{"formula": "GaN", "sg": "P6_3mc, #186", "case": "ordered alloy formed by replacing 1 out of every 8 Ga atoms with Sc, B4 parent lattice, cell formula Ga7ScN8, cell symmetry P3m1, total charge 0, tensile axis [0001], uniaxial stress conditions", "xc": "DFT (PBEsol)", "Cauchy stress at 13.8% tensile strain [GPa]": 29.6, "Cauchy stress at 15% tensile strain [GPa]": 29.1, "Cauchy stress at 15.6% tensile strain [GPa]": 28.3, "Cauchy stress at 16.2% tensile strain [GPa]": 22.5, "Cauchy stress at 17.5% tensile strain [GPa]": 22.7}
{"formula": "Ge substituting for the Ga of a Ga dangling bond with three N back-bonds near the interface of SiO2 on the polar faces of Al0.25Ga0.75N", "case": "in Al0.25Ga0.75N, 0.5 Å from the metal-polar Al0.25Ga0.75N(0001)/SiO2 interface (no. 1)", "xc": "r2SCAN meta-GGA", "remark": "one site in one model; one charge is only metastable; includes a wider rearrangement of the stack; the carrier is trapped on other atoms nearby; the same calculation in HSE06 missed its lab check", "trap energy ET − EV for the 0/-1 transition, with respect to the Al0.25Ga0.75N valence band [eV]": 3.26}
{"formula": "gas-phase dissociation GaCl2(dmae)⁺ → GaCl2 + dmae⁺ (rearranged)", "case": "dmae: 2-dimethylaminoethoxo", "xc": "ωB97M-V//ωB97X-D3(BJ)", "remark": "not checked against measurements", "0 K dissociation energy [eV]": 0.41}
{"formula": "Ga-Zn-O in the amorphous phase (Ga:Zn at. ratio 1:1)", "case": "Ga atom (bonded to 4 O at 1.82 to 1.89 Å), quenched structure 8, no defects", "xc": "HSE06 on r²SCAN geometries", "remark": "such values missed their lab check; a learned potential made the glass", "quadrupole interaction constant C_Q of the ⁷¹Ga nucleus [MHz]": 19.2}
{"formula": "m-HfO2", "case": "C_{O}–La_{Hf}, net charge +3, at the O lattice position having 3 Hf atoms 2.04 to 2.14 Å away", "xc": "r2SCAN meta-GGA", "net Bader charge of one oxygen atom located 2.0 Å from the centre of the defect [e]": -1.30, "average partial charge from Bader analysis of 2 oxygen atoms 2.5 Å away from the defect center [e]": -1.31, "net Bader charge of one hafnium atom located 2.5 Å from the centre of the defect [e]": 2.59, "net Bader charge of one oxygen atom located 2.6 Å from the centre of the defect [e]": -1.34, "net Bader charge of one hafnium atom located 2.6 Å from the centre of the defect [e]": 2.57, "net Bader charge of one oxygen atom located 2.7 Å from the centre of the defect [e]": -1.37}
{"formula": "Ru(0001) (clean)", "case": "band of the Ru-C stretch of C bonded to O and Ru (one mode per cell) at the reacting site after the step CoCp(CO)2 → Co(C5H5)(CO)* + CO*, 1.0 nm² supercell", "xc": "r²SCAN+rVV10", "remark": "such values missed their lab check in r2SCAN+rVV10; the product may have lower forms", "ω_harm [cm-1]": 494, "harmonic wavenumber after deuteration (H → D) [cm-1]": 494}
{"formula": "Co", "sg": "P6_3/mmc, #194", "case": "(3-1-20) facet, unreconstructed stepped surface, (10-10) terraces with closely spaced top two planes, edge termination second lowest in PBEsol energy, with 5-fold coordinated Co as its least coordinated atom", "expt.": "Co (Fm-3m): mean surface energy = 2.282 J/m² (high temperature, near melting point)", "xc": "DFT (PBEsol)", "remark": "not checked against measurements", "surface formation energy [J m⁻²]": 3.24}
{"formula": "bare monoclinic-phase ZrO2 (-111) substrate", "case": "F atom (bonded to C, and to Zr of the surface) of intact adsorbed CHF3, surface concentration Γ = 0.75 nm⁻²", "xc": "PBEsol ΔSCF on r²SCAN+rVV10 geometries", "remark": "its lab check passed, but had no case like this", "BE(F 1s) relative to E_vac of the surface prior to adsorption (single-line experimental calibration) [eV]": 693.64}
{"formula": "zinc-blende BN", "case": "K_{B} center", "xc": "r2SCAN meta-GGA", "remark": "the spin is unsure", "unpaired-electron count n_unp at a net charge of +2": 2, "unpaired-electron count n_unp at a net charge of +1": 3, "unpaired-electron count n_unp at a net charge of -1": 1, "unpaired-electron count n_unp at a net charge of -2": 0.0, "K local moment for q = +2 (PAW sphere) [Bohr magnetons]": 0.23, "K local moment for q = +1 (PAW sphere) [Bohr magnetons]": 0.43}
{"formula": "initially bare Si(111), with adatoms and rest atoms (2×2), after adsorbing 5.2 Br per nm²", "case": "removal of one surface atom as SiBr2(g), 1.53 nm² cell", "xc": "r²SCAN+rVV10", "remark": "not checked against measurements; a rebuilt layer, which a real surface needn't reach; an upper bound", "lowest-energy removal cost among the sites examined, any ligands taken off the surface [eV]": 3.24}
{"formula": "MgZn3Se4", "sg": "P-43m", "case": "I on Se's site, an ordered alloy", "xc": "HSE06 hybrid DFT", "shortest I–Mg separation, defect charge +1 [Å]": 2.79, "off-centre displacement of the I atom at charge +1 [Å]": 0.01}
{"formula": "Hf(NMe2)4 adsorbed on β-Si3N4(0001) with 6.0 Cl and 6.0 NH per nm²", "case": "non-dissociative adsorption, θ = 0.67 nm⁻²", "xc": "RPBE-D3//r²SCAN+rVV10", "remark": "not checked against measurements", "Ead (negative values indicate attraction to the surface) [eV]": -0.54}